| formula | space group | system | functional | magnetization M [μB per atom] |
|---|---|---|---|---|
| RuFeBr6 | - | two-dimensional crystal | PBE | 0.75 |
| MnGaF5 | #63 | - | r2SCAN | 0.00 |
| BiVTe4 | #10 | - | PBE+D3(BJ) | 0.15 |
| LuMn4Al8 | #139 | - | PBE | 0.00 |